| formula | symmetry | system | functional | formation energy [eV per atom] |
|---|---|---|---|---|
| Zr<sub>2</sub>MoN<sub>2</sub> | P4/nmm, no. 129 | - | r2SCAN | -1.56 |
| Ba4Cu | P63/mmc | - | vdW-DF3-opt2 | -0.03 |
| Pu<sub>2</sub>Al<sub>3</sub>Si<sub>4</sub> | Cmce, no. 64 | - | r2SCAN | -0.38 |
| LiZnInF<sub>6</sub> | P321, no. 150 | - | r2SCAN+rVV10 | -2.84 |
| Sn<sub>4</sub>TeS<sub>3</sub> | Pm, no. 6 | - | optB86b-vdW | -0.44 |
| VIn<sub>17</sub>Al<sub>18</sub>P<sub>36</sub> | Pm, no. 6 | - | PBEsol | -0.37 |
| ScHf<sub>36</sub>Si<sub>17</sub>C<sub>18</sub> | P-6m2, no. 187 | - | r2SCAN | -0.83 |
| Y<sub>30</sub>Zr<sub>6</sub>PN<sub>35</sub> | Cm, no. 8 | spin-paired calculation | r2SCAN | -1.94 |